{"compound": "reaction HF + Mo(O)₂(OH)(OMo(O)₂(OH)) → Mo(O)₂F(OH) + Mo(O)₂(OH)₂ in aqueous solution", "system": "solutes in molecular (undissociated) form, 1 M in pure water, implicit solvation only", "method": "ωB97M-V/C-PCM//B3LYP-D4", "remark": "checked against only a few measurements", "ΔG_rxn at 25 °C [kJ mol⁻¹]": -13.3}
{"compound": "Br in place of one Ru atom 2.3 Å below the Ru(10-11) surface", "method": "RPBE on rescaled rev-vdW-DF2 geometries", "remark": "the same calculation in rev-vdW-DF2 missed its lab check on pure metals; metastable, as the impurity lies over 1 eV lower away from the site", "Br_Ru defect formation energy with chemical potentials fixed by gas-phase HBr minus ½ H₂ for Br and the elemental solid for Ru [eV]": 4.94, "energy change on moving the impurity to this site from an equivalent site 4.4 Å below the surface [eV]": 0.20}
{"compound": "amorphous SiO₂ surface with Si-CH₃ species at an areal density of 4.1 nm⁻²", "system": "surface C atom (bonded to 3 H, and to F of the adsorbate; 2.6 Å below the adsorbate-free surface's top heavy atom) beside reacted F2 (split into F (on Si) and CH3F (with CH3 from the slab, with no bond to the surface)), coverage 0.69 × 10¹⁴ cm⁻²", "method": "PBEsol ΔSCF on r²SCAN+rVV10 geometries", "remark": "its lab check passed, but had no case like this; one small patch, and a learned potential made the glass; other products may be lower", "C 1s binding energy (referenced to the vacuum level of the adsorbate-free surface, calibrated to one measured line) [eV]": 291.38}
{"compound": "bare Pt(111)", "system": "one impact of a neutral 4 eV Xe atom, incident at 45° from the normal, on a line that passes 1.31 Å from Pt at the top and 1.61 Å from Pt at the top, slab at 0 K, depths below the host's highest atom, negative above it", "method": "r²SCAN molecular dynamics", "remark": "one trajectory, not a mean", "kinetic energy of the impinging particle at a simulation time of 1.3 fs [eV]": 4.07, "kinetic energy of the impinging particle at a simulation time of 27.2 fs [eV]": 4.10, "kinetic energy of the impinging particle at a simulation time of 53.6 fs [eV]": 4.12, "kinetic energy of the impinging particle at a simulation time of 80.1 fs [eV]": 4.03, "kinetic energy of the impinging particle at a simulation time of 107.4 fs [eV]": 3.49, "kinetic energy of the impinging particle at a simulation time of 137 fs [eV]": 2.52}
{"compound": "a-InGaZnO (In:Ga:Zn = 4:2:3)", "system": "O atom (bonded to 2 In and 1 Ga; 2.87 Å from the defect) at interstitial H (charge +1; as a hydroxyl; nearest metals Zn at 2.3 Å, Zn at 2.4 Å, Zn at 2.8 Å, In at 2.9 Å and Zn at 2.9 Å)", "method": "r2SCAN", "remark": "such values missed their lab check; a learned potential made the glass", "C_Q (e²qQ/h) of ¹⁷O [MHz]": 4.08, "quadrupolar asymmetry parameter ηQ": 0.72}
{"compound": "Al(C₂H₅)Br₂ on Al/Sc-terminated Al₃Sc(111)", "method": "optB88-vdW//rev-vdW-DF2", "remark": "the same calculation in rev-vdW-DF2 missed its lab check; some starts fell apart, so it may be short-lived", "E_ads (negative if bound) [eV]": -2.09, "formation energy ΔEf with respect to solid aluminum and gaseous HBr, CH₄ and H₂ [eV]": -3.08}
{"compound": "bixbyite In2O3", "space_group": "Ia-3", "system": "S on O's site, net spin 0 μB at charge +2 and 1 μB at charge +1", "method": "r2SCAN", "remark": "one charge is never the lowest (negative U); the host also self-traps holes; such barriers missed their lab check, and real ones can be far lower", "classical activation energy for hole capture at charge +1, from the CC diagram [eV]": 0.17}
{"compound": "SiH₄ adsorbate on a distorted, bare cubic TaN(100) slab", "system": "molecular adsorbate, areal density 0.65 nm⁻²", "method": "vdW-DF2", "remark": "the same calculation in r2SCAN+rVV10 missed its lab check; the clean slab has a lower form in this method; distant slab atoms move, so it may depend on the cell's size; the thin slab distorts; the surface is metastable, as it has a lower form; at best metastable, as a reacted form is lower in r2SCAN+rVV10", "adsorption energy E_ads (negative = exothermic) [eV]": -0.29}
{"compound": "freestanding HfO₂ membrane with (001) faces and 6 cation layers, derived from the polar oIII polymorph (Pca2_1)", "system": "c as the polar axis, O exchanged for F on the negative surface and F⁻ adsorbed on the positive surface, 1 of each per 1×2 cell of area 52 Å²", "method": "r²SCAN+rVV10", "remark": "not checked against measurements", "average M–F_2c bond length on the positive polar face [angstrom]": 2.11, "average Bader charge of 2-fold coordinated F on the positive polar surface [e]": -0.74, "average M–O_2c bond length on the positive polar face [angstrom]": 1.96, "average Bader charge of 2-fold coordinated O on the positive polar surface [e]": -1.23, "average M–O_3c bond length on the positive polar face [angstrom]": 2.09, "average Bader charge of 3-fold coordinated O on the positive polar surface [e]": -1.33}
{"compound": "amorphous InGaZnO₄ cooled from the melt at 270 K/ps", "system": "O atom (bonded to 2 Ga and 1 Zn; 3.11 Å from the defect) at an O vacancy (charge 0; the missing O was bonded to 2 In, 1 Ga and 1 Zn; nearest metals Ga at 1.5 Å, Zn at 2.2 Å, In at 2.3 Å, In at 2.8 Å and Ga at 3.3 Å)", "method": "HSE06 on r²SCAN geometries", "remark": "such values missed their lab check; a learned potential made the glass", "C_Q (e²qQ/h) of ¹⁷O [MHz]": 5.21}
{"compound": "TS structure for the gas-phase reaction between Al(CH₃)₃ and Si(OH)(CH₃)(OSiH₃)₂ forming Al(OSi(CH₃)(OSiH₃)₂)(CH₃)₂ with loss of CH₄", "system": "singlet path; second reactant: a molecular model of a silanol beside a methyl; surface modeled: a low-k organosilicate", "method": "ωB97X-D3(BJ)", "forming H–C bond length [angstrom]": 1.54, "H–C Mayer bond order (forming bond)": 0.35}
{"compound": "N at the Rh Σ3 (112)[11̄0] symmetric tilt GB (fcc)", "system": "one segregated atom for every 0.71 nm² of boundary", "method": "r2SCAN", "remark": "only its sign was checked against measurements", "Rice-Wang change in work of separation per solute atom, solute left in its as-cleaved position (negative if embrittling) [eV]": -1.02, "solute-induced change in work of separation, without solute migration to a more stable surface site [J m-2]": -0.23}
{"compound": "3-atom cobalt cluster on the (0001) surface of cobalt", "system": "lowest in energy among the flat-lying isomers", "method": "RPBE", "minimum Co-Co interatomic distance in the cluster [angstrom]": 2.41, "min. distance to a surface cobalt atom [angstrom]": 2.34, "sum of the Bader charges of the cluster atoms [e]": 0.13, "sum of the Hirshfeld spin moments of the cluster atoms [μ_B]": 6.3, "adhesion energy relative to the free cluster frozen in its supported geometry (positive = bound) [eV]": 6.95}
{"compound": "amorphous In-Ga-Zn oxide (In:Ga:Zn = 1:3:2)", "system": "O atom (bonded to 1 In and 2 Ga at 1.83 to 2.35 Å), defect-free, quenched sample 4", "method": "HSE06 on r²SCAN geometries", "remark": "such values missed their lab check; a learned potential made the glass", "C_Q (e²qQ/h) of ¹⁷O [MHz]": 5.39}
{"compound": "nickel", "space_group": "No. 225", "system": "bound vacancy–nitrogen pair, FM order, CN(N–Ni) = 5, incl. E_f(vacancy), N₂(g) reference", "method": "PBEsol on rescaled RPBE geometries", "remark": "not checked against measurements", "E_sol (no ZPE) [eV]": 1.64, "dissolution energy with RPBE zero-point correction [eV]": 1.66}
{"compound": "Si₃N₄ on polar Al₀.₂₅Ga₀.₇₅N surfaces", "system": "N atom (bonded to 3 Si at 1.68 to 1.71 Å; 3.6 Å into the amorphous Si3N4 from the interface at the N face (000-1) of Al0.25Ga0.75N) in a stack", "method": "HSE06 ΔSCF", "remark": "atoms' shifts narrowly missed their lab check; one small model of the interface; includes this model's interface dipole", "N 1s CLS vs. mean BE inside Al₀.₂₅Ga₀.₇₅N [eV]": -0.17}